Calculated properties

Compound  System  Functional  Remark  Areal density of contacts from the film's Al to the electrode's Ir [per nm²]  Shortest length of contacts from the film's Al to the electrode's Ir [Å]  Mean length of contacts from the film's Al to the electrode's Ir [Å]
(0001)-oriented wurtzite AlN between shorted (111)-oriented iridium electrodes  8 cation planes thick, fcc Ir strained to fit the film, abrupt single-domain model, at the interface that the polarization points toward  r2SCAN+rVV10  not checked against measurements  28.0  2.52  2.82